crystal & space group & case & method & remark & result \\
\hline
Ti2Ni-type Hf2Co & - & structure optimized with r2SCAN & r2SCAN + Boltzmann transport with a constant mean free path & this method missed its lab check; the bands' parts of the mean Hall coefficient nearly cancel, so unequal scattering could change even its sign & normal Hall coefficient at 295 K (low field, negative for n-type conduction) -1.76 ×10⁻¹⁰ m³/C \\
monolayer of GeSe isostructural with SnS & - & with +2% biaxial strain applied, after relaxing an initially polar structure & HSE06 on r2SCAN+rVV10 geometries & not checked against measurements & valence band maximum relative to the vacuum above (at 0.75 of the way from Γ to X) -5.365 eV; conduction band minimum relative to the vacuum above (at 0.76 of the way from Γ to X) -3.155 eV \\
clean W(110) & - & ordered monolayer of the phosphonic acid C12H24F3O3P (R-PO(OH)2 → RPO3H* + ½ H2, R = 12,12,12-trifluorododecyl) & rev-vdW-DF2 & not checked against measurements; a small difference, which magnifies errors & ΔE_rxn per additional molecule for a coverage change from 3.54 to 4.04 nm⁻² (exothermic if negative) -3.9 eV; ΔE_rxn per additional molecule for a coverage change from 4.04 to 4.72 nm⁻² (exothermic if negative) -4.8 eV \\
wurtzite AlN with 16.7% Be and 16.7% Si on the cation sublattice & - & stress-free, Al32Be8Si8N48 SQS supercell, one configuration, monodomain & LDA & not checked against measurements & stiffness tensor element c11 395 GPa; stiffness tensor element c12 132 GPa; stiffness tensor element c13 109 GPa; stiffness tensor element c33 380 GPa; stiffness tensor element c44 120 GPa \\
YAG (Y3Al5O12) & Ia-3d & phosphorus at an interstitial site & DD-RSH-CAM & a lower state may be missing; the host's gap may be too wide; this method missed its lab check & (+1/+3) defect level above the top of the valence band 5.40 eV; (+1/+3) defect level below the bottom of the conduction band 2.69 eV; (-1/+1) defect level above the top of the valence band 5.58 eV; (-1/+1) defect level below the bottom of the conduction band 2.51 eV \\
L12 Al3Sc & - & (110) single crystal, in-plane transport perpendicular to [001], fully diffuse surface scattering (p = 0) & r2SCAN + a Boltzmann size-effect model & not checked against measurements; its bulk resistivity comes from a calculation that missed its lab check & electrical resistivity at T = 295 K for a square cross-section interconnect line with 5 nm width 27.3 uOhm cm; electrical resistivity at T = 295 K for a square cross-section interconnect line with 10 nm width 17.1 uOhm cm; electrical resistivity at T = 295 K for a square cross-section interconnect line with 20 nm width 11.8 uOhm cm \\
perovskite-phase CaZrO3 & - & biaxially strained (001) film, ε = -3%, space group P21/m & r2SCAN+rVV10 & not checked against measurements & O-projected weight of the valence band edge 0.96; Zr contribution to the conduction band minimum 0.85; O contribution to the conduction band minimum 0.08; Ca contribution to the conduction band minimum 0.07 \\
diamond cubic Si & - & substitutional copper, charge 0, spin 1/2, about Cs symmetry, nucleus: Si with 1 Cu at 2.28 Å and 3 Si at 2.32 to 2.37 Å, 3.8 Å from the atom with the most spin & HSE & not the lowest state that a search found; not HSE06's ground state; may be spin-contaminated; sensitive to the k-mesh; rough, as it's sensitive to the k-mesh; the isotropic part lacks core polarization & isotropic hyperfine constant a(²⁹Si) -65.6 MHz; anisotropic ²⁹Si hyperfine constant b (A∥ = a + 2b) -14.1 MHz \\